Calculated properties

| formula | space group | case | functional | remark | result |
|---|---|---|---|---|---|
| RbUAuTe3 | Cmcm | - | HSE06 | doubtful | computed band gap Eg 1.08 eV |
| Ni3In2Se2 | R-3m | Te(Se), 1 out of 8 | MACE-MPA-0 (machine-learned potential) | - | substitution energy 0.65 eV |
| ZrTi2In5(100) surface | I4/mmm | 8.5-Å-thick slab | HSE06 | - | near-Fermi-level density of states (DOS, window half-width ≈ 0.2 eV) 0.546 states/eV per atom |
| HfZrTa4Al2C8 | P1 | - | r2SCAN | - | near-Fermi-level density of states (DOS, window half-width ≈ 0.4 eV) 0.171 states/eV per atom; energy of mixing ΔE_mix (reference states: HfTa2AlC4 and ZrTa2AlC4, both in space group P1) 0.188 meV atom⁻¹ |